First-principles data

crystal & space group & case & method & result \\
\hline
Zn4O3S & I-42m & (100) surface, 7.2 Å film & DFT (r2SCAN) & ionization energy 4.85 eV \\
La2Pd6P & R-3m & - & hybrid DFT (HSE06) & calculated band gap 0.00 eV \\
C₅Ta₂Zr₃ & C2/m, monoclinic & substitutional tungsten impurity at the tantalum site, substitution level 1/6 & rMS-RPBEl & density of states within about 0.4 eV of the Fermi level 0.272 states/eV per atom \\
MnNi₅Pt₄ & P4/m, tetragonal & - & SevenNet-l3i5 (machine-learned potential) & energy of formation -0.10 eV/atom \\
Ta₄W₃ & R3̄m, rhombohedral & substitutional hafnium impurity at the tantalum site (next to 4 Ta and 4 W), substitution level 1/16 & DFT-LDA & density of states within about 0.4 eV of the Fermi level 0.888 states/eV per atom \\
CoY₂Zn(110) & P4/mmm, tetragonal & slab thickness = 4.8 Å & DFT (r2SCAN) & largest spin moment on one atom 1.112 μB \\
BiCaRh(010) & Pnma, orthorhombic & slab thickness = 9.3 Å & rev-vdW-DF2 & work function 3.65 eV \\
Mg₃Zn₂(100) & Immm, orthorhombic & slab thickness = 4.4 Å & DFT (PBEsol) & surface energy 0.87 J/m2 \\